Simulation summary

crystal; space group; system; functional; remark; unstable stacking-fault energy, relaxed only along the normal [mJ/m²]; generalised stacking fault energy at complete slip, with relaxation restricted to the normal direction [mJ/m²]
SiC; F-43m; slip by 1/6[11-2] on (111), in the glide set, with 10×10²⁰ free electrons per cm³; PBEsol on r2SCAN geometries; not checked against measurements; 2948; 58.7